Computed values

* Cu2InScSe3S in P1: DFT-r2SCAN formation energy -0.89 eV per atom
* In2SnS in I-42d: DFT-r2SCAN formation energy -0.30 eV per atom
* K2NaIBr2 in Immm: rev-vdW-DF2 (remark: doubtful: it includes the strain energy of another functional's geometry) formation energy -1.81 eV per atom
* Cd2HgZnS4 in P3m1: PET-MAD-S 1.6+D3(BJ) (machine-learned potential) formation energy -0.73 eV per atom
* Cu3AsS4 in P-43m: r2SCAN+D4 formation energy -0.33 eV per atom [observed: Cu3AsS4 (enargite, Pmn21): formation enthalpy -179 kJ/mol (298.15 K)]
* RbCd2BO3Br2 in R32: DFT-HSE06 formation energy -1.73 eV per atom
* BaP4 in P21/c: DFT-HSE06 formation energy -0.52 eV per atom
* Ga2SnSiSe2 in R3m: r2SCAN+rVV10 formation energy -0.34 eV per atom
* B2Al3P3Sb2 in R3m: DFT-HSE06 formation energy -0.09 eV per atom
* Mg4S3Te in Cm: PET-OMat-S (machine-learned potential) formation energy -1.25 eV per atom
* K2CaMg2Te4 in C2/m: DFT (LDA) formation energy -1.20 eV per atom
* HfMo2VC4 in I4/mmm: DFT-r2SCAN formation energy -0.34 eV per atom